Computed values

Task: estimate the DFT (PBEsol) result for Mg4PbSiO8 in F-43m (+1% biaxial strain in the (111) plane).
Answer: electron effective mass 0.24 m_e

Q: What does DFT-LDA give for GaAl2P3 in C222 (-2% biaxial strain in the (010) plane) (remark: doubtful)?
A: The electron effective mass is 0.35 m_e.